First-principles data

r²SCAN predicts that Mo2N [P63/mmc] has a minimum molybdenum–nitrogen bond distance d_min of 2.16 Å.
r²SCAN gives Au5Pt [C2/m, No. 12] a minimum platinum–gold bond distance d_min of 2.84 Å and an Au–Au nearest-neighbor distance of 2.86 Å.
r²SCAN predicts that BaAuZnSn2 [I-4m2] has a minimum gold–tin bond distance d_min of 2.77 Å, a minimum zinc–tin bond distance d_min of 2.77 Å and a minimum barium–tin bond distance d_min of 3.70 Å.
r²SCAN predicts that GaSc6As2S3 [C2/m, No. 12] has a minimum scandium–sulfur bond distance d_min of 2.65 Å, a minimum scandium–arsenic bond distance d_min of 2.67 Å and a minimum scandium–gallium bond distance d_min of 2.67 Å.